r2SCAN+rVV10 predicts that single Mn atom on suspended single-layer 1T-HfSe2 with one V_Se in the top face (where it lands from below) (remark: the spin state depends on the k-mesh) has a site-projected moment of Mn (Hirshfeld scheme) of 3.27 μ_B and a net spin moment of 1 μ_B.